DFT results

| Compound | Space group | Method | Mass per unit volume [g/cm^3] | Decomposition energy ΔEd (compound minus competing phases) [meV per atom] | Cohesive energy (E_coh) [eV per atom] |
|---|---|---|---|---|---|
| tetragonal CdSiN2 | I-42d, no. 122 | r²SCAN | 5.95 | 23 | 4.56 |